Computed values

DFT (PBEsol) gives hexagonal Ti₄InGeC₂ (space group P6̄m2) an elastic stiffness c33 of 286.9 GPa, an elastic stiffness c44 of 110.2 GPa, a Poisson's ratio (Hill) of 0.206, a longitudinal wave velocity of the polycrystalline aggregate of 7.048 km/s, a polycrystalline shear wave velocity of 4.287 km/s and a Debye characteristic temperature from elastic data of 587.2 K.
r2SCAN+SOC gives the tetragonal AgTlI₂(100) surface (space group I4/mcm) (4.1 Å slab) an ionization potential (IP) of 5.70 eV.
DFT (r2SCAN) predicts that a neutral Mg vacancy in MgTi2Rh3 (space group P4/mmm) (24-atom cell, from the pure elements) has a defect formation energy of 2.22 eV.
r2SCAN-L gives Bi_{Zr} (site 1 of 2) in trigonal Zr₂Ti₃NbN₆ (space group P3m1) (sublattice concentration 1/8) a DOS near EF (about ±0.4 eV) of 0.407 states/eV per atom.